DFT results

Sb substituting for Si at the coincidence interface of tetragonal MoSi2(110) with TiN(001), interfacial solute density of one atom per 1.06 nm², 6:12 surface cells in coincidence at 1.7°, TiN side strained by 2.7% and -3.8% | PBEsol (remark: not checked against measurements; an idealized interface, with no sites tried inside the TiN) | segregation energy from a substitutional site in bulk MoSi2 (negative if bound) (most stable site) -1.04 eV